First-principles data

Q: What does HSE06 give for defect complex V_O + 2 H near the heterointerface of an amorphous SiO2 film on amorphous InGaZnO4 (a-SiO2 side of interface 1, d = 0.3 Å) (remark: one site in one model; a nearby site is lower; a lower state of another sort isn't counted; the passivant doesn't stay bonded at the defect; binding against interstitial H probably comes from the glass's unlike sites, not an attraction; its depth differs with its charge; not checked against measurements)?
A: The H binding energy, positive when bound, referenced to 2 separate H_i 4.1 Å into a-SiO2, EF at mid-gap of a-InGaZnO4 is 0.32 eV.